Task: estimate the LAK on r2SCAN geometries result for a Ga atom (bonded to 4 O; to 5 O without the defect; 2.55 Å from the defect) at an O vacancy holding one H (charge +1; as H on metal; the missing O was bonded to 1 In, 2 Ga and 1 Zn; nearest metals Ga at 1.7 Å, In at 2.5 Å, Ga at 2.6 Å, Zn at 2.7 Å and Ga at 3.4 Å) in low-density a-InGaZnO4 (ρ = 5.53 g/cm³) (remark: such values missed their lab check; a learned potential made the glass).
Answer: ⁷¹Ga quadrupolar coupling constant C_Q -9.2 MHz